Calculated properties

TaNi (space group P4/nmm) was studied in r2SCAN, from the Fermi surface, where its directionally averaged Drude plasma energy equals 4.85 eV.
BaRu<sub>2</sub>SiC (space group No. 63) was studied in DFT-PBEsol, where its volume per atom equals 16.7 A^3/atom.
AlHf4Ta2N8 (space group I4/mmm) was studied in DFT (r2SCAN), where its crystal density equals 11.81 g/cm^3, its decomposition energy (negative if stable) equals 106 meV/atom, its cohesive energy per atom equals 7.16 eV per atom and its density of states at the Fermi energy equals 0.21 per eV per atom.
Within DFT (r2SCAN), TiNb<sub>2</sub>Co<sub>2</sub>NiSi<sub>3</sub> (space group No. 14) is found to have a crystal density of 6.96 g/cm^3, a decomposition energy (negative if stable) of 2 meV/atom, a cohesive energy per atom of 5.82 eV per atom and a density of states at the Fermi energy of 0.24 per eV per atom.